rev-vdW-DF2//r²SCAN+rVV10 run on bare TiO₂ anatase (101), etch step *TiCl3 + HCl(g) → *TiCl3-Cl + H (on 1 O) (HCl splitting its H-Cl bond; once the site has reacted with 3 HCl), 1.16 nm² cell (remark: not checked against measurements; a higher saddle may lie on the way; a lower path may exist; other bonds change too; the product isn't quite the equation's; the saddle covers only a later part of the step; the saddle covers only part of the step; the saddle may be that of another motion) finished: energy barrier for the back reaction = 0.58 eV
RPBE run on fcc Cu Σ3(112)[11̄0] symmetrical tilt grain boundary with Si solute, one solute atom per 0.63 nm² (remark: only its sign in r2SCAN was checked against measurements) finished: ΔW_sep per solute atom (Rice-Wang), solute at the most stable site of either fracture surface, negative for embrittlement = -0.10 eV